TaPdTe5 in Cmcm | r²SCAN+rVV10 | bulk modulus 35 GPa